Simulation summary

Q: What does vdW-DF-cx give for CeNi2Al3 (P6/mmm)?
A: The magnetization M is 0.00 μ_B/atom.

Task: estimate the revTPSS result for manganese(II) orthosilicate olivine (remark: in its own antiferromagnetic order).
Answer: magnetization M 0.00 μ_B/atom